{"compound": "CsIBr", "space_group": "Cm", "method": "r²SCAN", "volume [Å³/atom]": 53.3}
{"compound": "Sc4TiIr5", "space_group": "P4/mmm", "method": "PET-OMAD-S (machine-learned potential)", "B_0 [GPa]": 172}
{"compound": "In4GaTe5", "space_group": "Immm", "system": "(100) surface, 8.6 Å film", "method": "HISS", "theoretical VBM–CBM gap [eV]": 0.00}
{"compound": "δ′-Ti2N", "space_group": "I4_1/amd", "system": "Cd_Ti center, 1/20 substitution", "method": "HISS", "DOS within ~0.4 eV of E_F [states/eV per atom]": 0.308}
{"compound": "FePt3Ga", "space_group": "C2/c", "system": "(010) surface plane, 7.2 Å thick film", "method": "PBEsol", "max. atomic spin moment m_s [μ_B]": 3.126}
{"compound": "BaGaP2O8", "space_group": "P-3", "system": "C_P center, 1/6 substitution", "method": "PBEsol", "substitution energy [eV]": 6.01}
{"compound": "Y6SnP2S3", "space_group": "P-1", "system": "neutral H interstitial, 36-atom cell, from the pure elements", "method": "HSE06", "remark": "doubtful: it includes the strain energy of another functional's geometry", "defect formation energy [eV]": 0.53}
{"compound": "MgAgZn2", "space_group": "I-4m2", "system": "(100) surface plane, 4.1 Å thick film", "method": "HISS", "remark": "doubtful", "electron work function [eV]": 3.73}
{"compound": "SrMg5", "space_group": "P4/mmm", "system": "Zr_Sr center, 1/9 substitution", "method": "LDA", "remark": "doubtful", "DOS within ~0.4 eV of E_F [states/eV per atom]": 0.509}
{"compound": "RbMnBr3", "space_group": "P6_3/mmc", "method": "SevenNet-l3i5 (machine-learned potential)", "remark": "not the ground state", "elastic constant C11 [GPa]": 21.06, "elastic constant C12 [GPa]": 9.27, "elastic constant C13 [GPa]": 5.44, "elastic constant C33 [GPa]": 31.81, "elastic constant C44 [GPa]": -1.96}
{"compound": "ZnO", "space_group": "P3m1", "system": "Ag_Zn center, 1/18 substitution", "method": "optB88-vdW", "theoretical largest energy gap near the Fermi level [eV]": 0.681, "theoretical HOMO-LUMO energy gap ΔE_HL [eV]": 0.000, "experiment": "undoped ZnO (phase not stated): band gap 3.2 eV (near room temperature)"}
{"compound": "NdH2O2Cl", "space_group": "P2_1/m", "method": "TASK", "max. atomic spin moment m_s [μ_B]": 2.875}
{"compound": "K2IrO4", "space_group": "C2/m", "method": "SevenNet-0 (machine-learned potential)", "volume [Å³/atom]": 15.3}
{"compound": "Ag2Te3", "space_group": "Immm", "system": "(001) surface plane, 9.9 Å thick film", "method": "MS-B86bl", "theoretical VBM–CBM gap [eV]": 0.00}
{"compound": "ZrPtSi", "space_group": "P-62m", "system": "(10-10) surface plane, 9.5 Å thick film", "method": "r²SCAN+D3(BJ)", "theoretical VBM–CBM gap [eV]": 0.00}
{"compound": "rock-salt MgSe", "space_group": "Fm-3m", "system": "Bi substituting for Se, 1 in 27", "method": "r²SCAN", "total spin magnetic moment of the cell [μ_B]": 1, "max. atomic spin moment m_s [μ_B]": 0.317}
{"compound": "BiSb3S3Te3", "system": "Mg_Bi center in a sheet, 1/4 substitution", "method": "LDA", "remark": "doubtful", "electron work function [eV]": 5.47}
{"compound": "Pt2Cu3", "space_group": "C2/m", "system": "B_i^{0} center, Pt-rich limit, 30-atom supercell", "method": "optB88-vdW", "remark": "doubtful: it includes the strain energy of another functional's geometry", "defect formation energy [eV]": 1.25}
{"compound": "TiTaCo2Al4", "space_group": "P4mm", "system": "neutral Co-on-Al antisite (next to 4 Co and 4 Ta), 32-atom cell, from the pure elements", "method": "r²SCAN", "defect formation energy [eV]": 0.79}
{"compound": "Sr2Sn", "space_group": "Pnma", "system": "(001) surface, 5.0 Å film", "method": "SOGGA", "remark": "doubtful: it includes the strain energy of another functional's geometry", "surface formation energy [J m⁻²]": 0.50}
{"compound": "Sc4Se3STe2", "space_group": "Cm", "method": "r²SCAN+rVV10", "theoretical VBM–CBM gap [eV]": 0.49}
{"compound": "Rb2ZnPo2", "space_group": "Ibam", "system": "Ga_Zn center, 1/6 substitution", "method": "PBEsol", "substitution energy [eV]": 0.68}
{"compound": "CsAlH2", "space_group": "Cmcm", "method": "r²SCAN", "ΔH_f [eV/atom]": -0.27}
{"compound": "ScZnSn", "space_group": "Pnma", "method": "r²SCAN+SOC", "DOS within ~0.4 eV of E_F [states/eV per atom]": 0.498}